DFT results

r²SCAN run on Ba4O26Ti11 [P1], neutral missing oxygen atom, Wyckoff 1a, (x, y, z) = (0.22, 0.81, 0.15), O-rich chemical potentials finished: unrelaxed formation energy = 5.38 eV, change of net moment = 2 μB